{"compound": "Ba5RhAu2", "space_group": "#55", "system": "(100) face, thickness t = 9.0 Å", "method": "HSE06 hybrid DFT", "calculated bandgap [eV]": 0.0}
{"compound": "TiWRu3Ni3", "space_group": "#115", "method": "r2SCAN meta-GGA", "calculated bandgap [eV]": 0.0}
{"compound": "Ba2AuS2Br", "space_group": "#166", "method": "B3PW91", "calculated bandgap [eV]": 3.9}
{"compound": "TaFeAs", "space_group": "#189", "method": "r2SCAN meta-GGA", "remark": "doubtful: it relaxed to a cell whose proportions differ from the given one's by over 8%", "calculated bandgap [eV]": 0.0}